{"compound": "CdI2", "system": "2D slab", "method": "DFT-LDA", "calculated band gap [eV]": 2.31}
{"compound": "NaMg4LaSb4", "space_group": "P2/m", "system": "on the lattice of NaMg4LaBi4", "method": "DFT (r2SCAN)", "calculated band gap [eV]": 0.84}
{"compound": "La2OSe2", "space_group": "P2_1/c, No. 14", "system": "(001) plane strained biaxially by +0.8%", "method": "DFT (PBEsol)", "calculated band gap [eV]": 1.99}
{"compound": "CaFCl", "space_group": "P63/mmc", "system": "-0.75% uniaxial strain along [1-100]", "method": "HSE06@PBE", "calculated band gap [eV]": 7.17}
{"compound": "NbTiGe2", "space_group": "R-3m, No. 166", "method": "WC", "calculated band gap [eV]": 0.00}
{"compound": "Hf2GeSiO8", "space_group": "I-4, No. 82", "system": "(001) plane strained biaxially by +1.6%", "method": "HSE06@PBE", "calculated band gap [eV]": 6.39}
{"compound": "Na3LiS4", "space_group": "P3m1", "system": "-2% biaxial strain in the (0001) plane", "method": "DFT (PBEsol)", "calculated band gap [eV]": 1.02}
{"compound": "AlInSe2", "space_group": "Cm, No. 8", "system": "[100] axis strained uniaxially by -1%", "method": "PBE+D3", "calculated band gap [eV]": 1.24}
{"compound": "Ga3AsSb2", "space_group": "P3m1, No. 156", "method": "LAK", "calculated band gap [eV]": 0.00}
{"compound": "Ge7Si3", "space_group": "R3m, No. 160", "system": "(0001) plane strained biaxially by -1.5%", "method": "hybrid DFT (HSE06)", "calculated band gap [eV]": 0.90}
{"compound": "Sn2ZrHfS8", "space_group": "C2/m, No. 12", "method": "DFT (r2SCAN)", "calculated band gap [eV]": 0.72}
{"compound": "Mo3ReS8", "space_group": "P-6m2", "method": "DFT-LDA", "calculated band gap [eV]": 0.00}